{"formula": "sphalerite-type CdTe", "case": "neutral interstitial Cd, supercell size: 32 atoms, chemical potential limit: Cd-rich", "xc": "PET-OMat-S (machine-learned potential)", "formation energy E_f [eV]": 1.45}